Calculated properties

* (010)-oriented monoclinic AgGeSiP3 surface (Cm): RPBE (remark: on (010), C next to P, O to Si) RPBE energy barrier for dissociative chemisorption of CO2(g) 0.732 eV, RPBE energy of CO2 fragments coadsorbed on neighboring sites 0.69 eV, CO2 dissociation TS energy (RPBE) 0.73 eV
* Ga2AlAsTe3 (P1), (010) surface: r2SCAN meta-GGA E_surf 0.38 J m-2